Calculated properties

At the r2SCAN level, Ti on Mo's site next to interstitial H in 2H-MoS2 [P63/mmc] (2H polytype, at the measured lattice, charge -1, Cs symmetry, atom: the defect's H, with 1 S as neighbours) (remark: the structure may be metastable in r2SCAN) shows an on-site IFC along the stiffest principal axis (rest of the lattice fixed) of 23.1 eV/Å², a middle eigenvalue of the on-site force-constant matrix with all other atoms held fixed of 1.03 eV/Å², a smallest eigenvalue of the on-site force-constant matrix with all other atoms held fixed of 0.92 eV/Å² and a harmonic ZPE(H) − ZPE(D) of 63 meV. At the PBEsol level, Co diffusion along the Σ3(111)[1$\bar{1}$0] symmetric tilt GB in fcc Cu (remark: the same calculation in r2SCAN missed its lab check) shows a Q ∥ [1$\bar{1}$0] (incl. any defect formation) of 2.36 eV, a Q ∥ [11$\bar{2}$] (incl. any defect formation) of 2.36 eV, an activation energy in the easiest direction minus the bulk value of 0.00 eV and a minimum Q$_{gb}$ plus segregation energy, relative to lattice diffusion of 0.01 eV. At the LAK with a full core hole on r2SCAN geometries level, an O atom (neighbours Zn at 1.87 Å (which has 4 O), Zn at 1.95 Å (4 O), In at 2.03 Å (5 O)) in a-InZnO (In:Zn = 1:1) (pristine, quenched model 5, 1 eV broadening, energies calibrated against the measured ZnO peak) (remark: such values missed their lab check; a learned potential made the glass) shows an oxygen K-edge photoabsorption onset (defined by σ reaching 0.25 Mb) of 530.76 eV, a spectral centroid E$_c$ of the oxygen K-edge absorption in the range 528 to 548 eV of 538.46 eV, an energy of the 1st of 4 peaks in the oxygen K-edge X-ray absorption spectrum of 533.5 eV, a photon energy of O K-edge absorption peak 2 of 4 of 536.8 eV, an energy position of peak 3 of 4 in the O K-edge absorption spectrum of 542.3 eV and an O K-edge XANES peak energy (peak 4 of 4) of 544.9 eV. According to PBEsol on HSE06 geometries, Cl on O's site next to Sc on Zr's site in monoclinic ZrO2 [P21/c] (charge +1, spin 1/2, on the O site with 3 Zr at a mean 2.09 Å, about C1 symmetry, nucleus: Zr with 6 O at 2.03 to 2.28 Å and 1 Cl at 2.54 Å, 4.92 Å from the atom with the most spin) (remark: this charge is never the stable one; the isotropic part is numerically unsure by about 3 MHz; the isotropic part lacks core polarization) has an a$_{iso}$(⁹¹Zr) of -6.48 MHz. At the harmonic transition-state theory on optB88-vdW//rev-vdW-DF2 level, the decomposition of MoOBr$_2$* into MoOBr* and Br* over the Mo/Si-terminated (110) facet of MoSi$_2$ in its tetragonal phase (remark: the same calculation in rev-vdW-DF2 missed its lab check on barriers) shows a log10 of the forward rate constant in s⁻¹ at 200 °C of 4.9, a log10 of the forward rate constant in s⁻¹ at 300 °C of 6.4, a log10 of the forward rate constant in s⁻¹ at 400 °C of 7.4 and a log₁₀(k_−1/s⁻¹), reverse step, per site with θ = 1 for each reacting adsorbate, T = 300 °C of 7.1. At the rev-vdW-DF2 level, the band of the O-H stretch of OH bonded to two Hf (the higher in wavenumber of 2 such; one mode per cell) at the reacting site after the step O-HfCl3* + H2O → O-HfCl2(OH)* + HCl (earlier: HfCl4 binds at O-H and loses Cl as HCl) on OH-terminated amorphous HfO$_2$ (6.7 OH nm⁻²) (1.2 nm² supercell) (remark: such values missed their lab check in r2SCAN+rVV10; one small patch, and a learned potential made the glass; the product may have lower forms) shows a harmonic vibrational wavenumber ν̃ of 3717 cm⁻¹. At the binary-encounter-Bethe (BEB) theory on G0W0 levels//ωB97X-D3(BJ) level, gaseous GaF3(py) (name: trifluoro(pyridine)gallium) (remark: not checked against measurements) shows a total electron impact ionisation cross-section at 12 eV of 0.0899 Å², a total electron impact ionisation cross-section at 15 eV of 1.06 Å², a total electron impact ionisation cross-section at 20 eV of 4.31 Å², a total electron impact ionisation cross-section at 30 eV of 9.95 Å², a total electron impact ionisation cross-section at 50 eV of 15.7 Å² and a total electron impact ionisation cross-section at 70 eV of 17.6 Å². At the LAK on r2SCAN geometries level, an In atom (bonded to 5 O at 2.06 to 2.27 Å) in amorphous indium gallium zinc oxide with an atomic ratio of In:Ga:Zn = 3:2:1 (quenched sample no. 3, free of defects) (remark: such values missed their lab check, which had only other elements; a learned potential made the glass) shows a ¹¹⁵In quadrupole coupling C_Q (eQV_zz/h) of -259 MHz. At the ωB97X-D3(BJ) level, gaseous ZrCl3(hfac)⁺ (doublet, cation of: trichloro(hexafluoroacetylacetonato)zirconium) shows a zero point energy (ZPE) of 1.955 eV. According to rev-vdW-DF2, the surface reaction CH$_3$CH* → CH$_3$C* + H* over η2-CuAl(001) (Al/Cu termination, b < c < a setting) (remark: this method missed its lab check) has a forward activation barrier from the adsorbed reactant of 1.66 eV. At the r2SCAN level, cadmium impurity atoms dissolved in cubic AlRu [Pm$\bar{3}$m, #221] (rich limits from the elemental reference phases or the onset of spontaneous vacancy formation, neglecting secondary compound phases) (remark: this method missed its lab check; this route is in doubt) shows an equilibrium E$_a$ for Ru-vacancy-assisted diffusion from the ground-state site, Ru-rich of 3.89 eV, an equilibrium activation energy Q for diffusion via Al vacancies in the Ru-rich limit, measured from its lowest-energy site of 6.20 eV, an equilibrium activation energy Q for diffusion via Ru vacancies in the Al-rich limit, measured from its lowest-energy site of 2.47 eV and an equilibrium E$_a$ for Al-vacancy-assisted diffusion from the ground-state site, Al-rich of 10.48 eV. According to r2SCAN, an V atom inserted into amorphous Zr$_{41}$Si$_{11}$N$_{48}$ (seeded in the largest open-volume sites and relaxed, site-averaged) (remark: a learned potential made the glass) has a Bader charge of V at rest of 1.10 e, a V Bader volume at the local minimum of 11.8 Å^3, a magnetic moment of V at rest of 1.40 μ_B and a distance from V to its nearest neighbor at rest of 1.99 Å. According to PW6B95-D3(BJ)//ωB97X-D3(BJ), the product complex (PC) for the ligand exchange MoH$_3$Cl$_2$(g) + AlH$_3$(g) → MoH$_4$Cl(g) + AlH$_2$Cl(g) (spin doublet) (remark: not checked against measurements) has an enthalpy relative to the separated reactants at 298 K of -191.4 kJ/mol. According to r2SCAN+rVV10, Ir incorporated on the Mo sublattice in 2H-MoTe$_2$ (remark: this charge state isn't settled) has a shortest Ir–Te bond length, q = -1 of 2.64 Å and a Δr(Ir) from the lattice site, q = -1 of 0.29 Å. At the r2SCAN molecular dynamics level, one impact of a neutral 15 eV Ar atom on initially clean buckled-dimer Si(100)-p(2×2) with 13.5 F atoms added per nm² (0° incidence, aimed 0.1 Å from the midpoint of the widest opening between the uppermost atoms, line of flight 1.44 Å from a F atom lying 0.5 Å beneath the top and 0.89 Å from a Si atom lying 3.5 Å beneath the top, T$_{slab}$ = 0 K, depths below the topmost host atom (negative above)) (remark: one trajectory, not a mean) shows a projectile kinetic energy at 51.2 fs of 8.75 eV, a projectile kinetic energy at 62.1 fs of 4.78 eV, a projectile kinetic energy at 67.8 fs of 2.56 eV, a projectile kinetic energy at 94.8 fs of 0.33 eV, a projectile kinetic energy at 184.8 fs of 1.49 eV and a projectile kinetic energy at 247.8 fs of 2.22 eV. According to HSE06, a Ga vacancy near the interface of SiO2 on the polar faces of GaN (3.3 Å into the GaN from interface 1, the Ga face, (0001), of GaN against SiO2, at a site bonded to 4 N) (remark: one site in one model; shallow levels aren't counted; the defect moves or rebonds away from this site) has an equilibrium trap charge state with the Fermi level at E$_v$ of GaN of 3 e and an equilibrium charge state with E$_F$ at the conduction band edge of GaN of -3 e.